| Compound | Symmetry | Case | Theory | Result |
|---|---|---|---|---|
| AlPS4 | P-1 | - | r²SCAN+rVV10 shifted to the HSE06 gap | onset of direct absorption at 1 per μm 3.59 eV; computed onset above band gap 0.17 eV; onset of direct absorption at 10 per μm 4.04 eV; direct absorption at 589 nm 0.00 per μm; efficiency of an ideal solar cell 0.5 μm thick by direct absorption 0.9 % |
| Y3Sc2Ga3O12 | Ia-3d | - | r2SCAN meta-GGA | electron density of states mass 0.45 m_e; effective density of conduction states at 300 K 7.6e+18 per cm³; distance to the next conduction band 0.99 eV; hole mass 5.2 m_e; hole density of states mass 8.2 m_e; effective density of valence states at 300 K 5.9e+20 per cm³ |
| In5Bi2 | C2/m | - | r²SCAN+rVV10 | permittivity at 633 nm (ε1) -22; permittivity at 633 nm (ε2) 30 |
| MgSn2O5 | Cmcm | 119Sn Mössbauer spectrum | r2SCAN meta-GGA | isomer shift against CaSnO3 or SnO2 (Sn) 0.14 mm/s; quadrupole splitting (Sn) 0.45 mm/s; field gradient Vzz (Sn) -5.21 ×10²¹ V/m²; field gradient's asymmetry (Sn) 0.57 |